We ran r²SCAN + spin-orbit coupling on Na4(O2)F6 (P-1) and found that its valence spin splitting is 0.00 meV, its valence spin splitting coefficient α is 0.00 eV Å, its conduction spin splitting is 0.00 meV and its conduction spin splitting coefficient α is 0.00 eV Å.

We ran r²SCAN on ScRh3B2 (P6/mmm, hexagonal) and found that its width of hyperbolic range is 0.00 eV and its mean interband ε2 from 800 to 2500 nm is 26.